Computed values

Q: What does LAK on r2SCAN geometries give for an O atom (bonded to 2 In and 2 Ga; 3.88 Å from the defect) at interstitial H (charge -1; as H on metal; nearest metals In at 1.8 Å, Zn at 2.0 Å, Ga at 2.9 Å, Ga at 3.0 Å and Ga at 3.2 Å) in amorphous InGaZnO₄ (a-InGaZnO₄) (remark: such values missed their lab check; a learned potential made the glass; usually not the lowest form at this charge; includes a lasting rearrangement of the glass)?
A: The ¹⁷O C_Q is 2.31 MHz.